Formula; Symmetry; Case; Theory; Remark; Result
RbSbS₂; P1̄, No. 2; N substitutional on S (site 4 of 4), 1/16 substitution; DSH; -; "calculated HOMO-LUMO energy gap ΔE_HL 2.157 eV; net spin magnetisation per cell 1 μB; highest spin moment of any atom 0.568 μB"
HfZr₃NbN₅; I4mm, No. 107; -; PBEsol; -; "Hill-averaged shear modulus G_H 160.1 GPa; polycrystalline Young's modulus (Hill) 403.9 GPa; C11 494.3 GPa; C12 248.2 GPa; C13 116.7 GPa; C33 590.3 GPa"
Fe3CuSb12; R-3; neutral Fe vacancy, 32-atom cell, from the pure elements; PET-OMat-S (machine-learned potential); -; defect formation enthalpy ΔH_f 1.45 eV
Ru₄IrNiAl₄; P4mm, No. 99; neutral Ir vacancy defect, 40-atom supercell, referenced to the pure elements; PBEsol; -; defect formation enthalpy ΔH_f 1.43 eV
MnRhNiGa; F-43m; -; r2SCAN; -; lattice constant a 5.922 Å
SnGe11; P1; As substituting for Ge (site 9 of 11), 1 in 33; PBEsol; -; substitutional energy 0.53 eV
Fe8Pt3Ni; Pmmm; neutral Pt vacancy (next to 10 Fe and 2 Ni), 48-atom cell; PBEsol; -; "density of states within about 0.4 eV of the Fermi energy 1.113 states/eV per atom; spin polarization near E_F -32.16 %; net spin magnetisation per cell 91 μB; highest spin moment of any atom 2.752 μB"
HfTeH₂(112̄0); R3m, No. 160; 8.9 Å thin film; MS0; -; VBM depth below vacuum 4.89 eV
Pb₃Zr₂TiO₉; Amm2, No. 38; neutral Pb vacancy defect (site 2 of 2), supercell of 30 atoms; r2SCAN; -; "calculated largest gap near E_F 3.336 eV; calculated HOMO-LUMO energy gap ΔE_HL 0.000 eV"
Sn₂GeTe₄; P1̄, No. 2; neutral Te vacancy defect (5-fold site), 35-atom supercell, referenced to the pure elements; HSE06; doubtful: it includes the strain energy of another functional's geometry; defect formation enthalpy ΔH_f 0.69 eV
Pb₃S₂Se; P4/mmm, No. 123; neutral Pb vacancy defect (next to 6 S), supercell of 24 atoms; HSE06; -; "calculated largest gap near E_F 0.894 eV; calculated HOMO-LUMO energy gap ΔE_HL 0.000 eV"
TiSn₂TaSe₈; C2/m, No. 12; neutral Sn on the Se site (site 3 of 4), supercell of 24 atoms; r²SCAN+D3(BJ); -; "mean outward displacement of first-shell atoms from the defect site 0.100 Å; maximum host-atom displacement 0.719 Å"